We ran PET-OMAD-S (machine-learned potential) on ZnAu2GeTe4 [I-4] (remark: without LO-TO splitting) and found that its top optical phonon is 202 cm⁻¹.

When Zn3PbSe4 [P-43m] is calculated with r2SCAN meta-GGA, the calculated band gap is 0.5 eV.

We ran revPBE0 on Mg5S4Se [R3m] and found that its volume is 24 Å³ per atom.

We ran r²SCAN+D3(BJ)-ATM on CdSrBaAs2 [Cmc21] and found that its hole mass (harmonic mean over directions) is 0.292 m_e.

We ran PET-OMat-S (machine-learned potential) on kesterite Cu2CdGeS4 [I-4] and found that its bulk modulus is 67 GPa.

When ZnCdMg2O4 [P-42m] is calculated with r2SCAN meta-GGA, the volume is 13 Å³ per atom.

We ran DFT (PBEsol) on SrN3Br [P21/m] (remark: without LO-TO splitting) and found that its top optical phonon is 2143 cm⁻¹.

We ran DFT (PBEsol) on CaCu2SiSe4 [I-42m] (on the lattice of CaCu2SiS4) (remark: without LO-TO splitting) and found that its top optical phonon is 487 cm⁻¹.

We ran HLE17 on InSc3N4 [I4/mmm] (under 1.5 GPa) and found that its calculated smallest direct gap is 1.067 eV.

We ran r2SCAN meta-GGA on MgCa2N2 [C2/m] ((001) in-plane biaxial strain of -0.5%) and found that its lowest optical phonon at the zone centre (negative if imaginary) is 147.6 cm⁻¹.

We ran r2SCAN meta-GGA on CrIrO4 [Cmmm] and found that its calculated band gap is 0.0 eV.

When PtCoO2 [R-3m] (+3% biaxial strain in the (10-10) plane) is calculated with HSE06 hybrid DFT, the density of states within about 0.2 eV of the Fermi level is 0.068 states/eV per atom, the energy relative to the unstrained cell is 32.09 meV/atom and the mean in-plane stress, positive in tension is 16.35 GPa.

We ran PBE0+SOC on SnCsO6I [P312] and found that its volume is 18 Å³ per atom.

When GeSi4C5 [Cm] is calculated with DFT-LDA, the density of states within about 0.2 eV of the Fermi level is 0.122 states/eV per atom.

When NbTa5C3 [P3m1] is calculated with r2SCAN meta-GGA, the density of states within about 0.2 eV of the Fermi level is 0.239 states/eV per atom.

When AlRh3 [I4/mmm] (lattice parameters set to Ag3Al values) is calculated with HSE06 hybrid DFT, the density of states within about 0.2 eV of the Fermi level is 0.511 states/eV per atom and the mean Fermi velocity is 2.981 10⁵ m/s.

When Zr4PdAg [Cmmm] is calculated with HSE06 hybrid DFT (remark: without LO-TO splitting), the top optical phonon is 228 cm⁻¹.

When Bi3AsS3Te3 [Pm] is calculated with MS-B86bl, the mean electron mass is 0.24 electron masses.

We ran HSE06 hybrid DFT on Ga2Li2SeSTe2 [P1] and found that its energy of formation is -0.9 eV per atom.

When Rh2CuAl [P4/mmm] is calculated with DFT-LDA, the calculated band gap is 0.0 eV.

When Al5As2P3 [R3m] ((0001) in-plane biaxial strain of +1.5%) is calculated with r²SCAN+D4, the volume is 22 Å³ per atom.

When Hg2Mg4TeS5 [P1] is calculated with HSE06 hybrid DFT, the highest zone-centre vibration of the computed cell is 357.6 cm⁻¹ and the energy of mixing from Mg2HgTe3 and Mg2HgS3 in the Cc structure is 27.97 meV/atom.

When Be3ZnSe4 [P-43m] (at 7.5 GPa) is calculated with GFN1-xTB (tight binding) (remark: without LO-TO splitting), the top optical phonon is 611 cm⁻¹.

When Al2ZnNiCa [I4mm] (lattice parameters set to SrNiZnAl2 values) is calculated with PET-OMat-S (machine-learned potential), the lowest optical phonon at the zone centre (negative if imaginary) is 111.4 cm⁻¹.